Computed values

V12O29 (C2/m), (401) surface, ending in O (out of VO) over O, V (out of VO) and O | r2SCAN | average surface stress (f_xx + f_yy)/2 (positive in tension): -0.2 N/m
rutile ZnF2 (P42/mnm), F vacancy | r2SCAN with HSE06 band edges | spectral width of the emission at T = 300 K (h⁺ capture, initial q = -1): 0.80 eV
Sr2CrMoO6(001) (C2/m), terminated by half a layer of Cr over O, from the bulk band edges | r2SCAN+U | electron affinity: 2.30 eV
UPdGe (Pnma), (101) surface, ending in U2PdGe over PdGe | r2SCAN | work function φ: 3.13 eV